DFT results

With PBEsol, we obtain for Zn3Pt2Sr (space group P6/mmm, hexagonal) an intrinsic resistivity at 300 K of 10.9 μΩ cm. With rev-vdW-DF2, we obtain for SnBrF3 (space group P4/nmm, tetragonal) a theoretical Eg (direct) of 1.39 eV.